DFT results

* α-quartz SiO2(10-10) covered with vicinal silanols at a density of 7.6 nm⁻², band of the antisymmetric deformation of CH3 bonded to Si (6 modes per cell) at the reacting site after the step O-H* + SiMe3(NMe2) → O-SiMe3* + HNMe2, cell covering 1.3 square nanometres: HSE06-D3(BJ) (remark: not checked against measurements; the product may have lower forms) out-of-plane IR intensity per cell 9.6 km/mol